substitutional Mn at a Si site of the coincidence interface joining Si-terminated NiSi$_2$(111) to Ti-terminated TiN(111), Γ = 1/0.88 atoms/nm², 7:12 interface supercell, twisted by 10.9°, TiN lattice strained -2.8% and -2.8% by r2SCAN (remark: not checked against measurements; an idealized interface, with no sites tried inside the TiN; the solute relaxes over 1 Å off that site) => E$_{seg}$ at the most stable segregation site, relative to a substitutional site in bulk NiSi$_2$ (negative if bound) 0.24 eV
S-for-Si substitution at the Si-terminated NiSi$_2$(111)/Ta-terminated TaN(0001) (WC-type) CSL interface, on the most loosely packed Si site, 0.88 nm²/solute, 7:12 matched surface cells, rotated 10.9°, TaN strained by -1%/-1% by r2SCAN (remark: not checked against measurements; an idealized interface, with no sites tried inside the TaN) => ΔE$_{seg}$ from a substitutional site in bulk NiSi$_2$ (negative = attractive) -0.96 eV
W replacing Ni at the Σ5 (310) symmetric tilt boundary about [001] in fluorite-structured NiSi$_2$, one solute per 0.92 nm² of boundary area by PBEsol (remark: not checked against measurements; the solute relaxes over 1 Å off that site) => E$_{seg}$ at the most stable segregation site, relative to a substitutional site in bulk NiSi$_2$ (negative if bound) -0.88 eV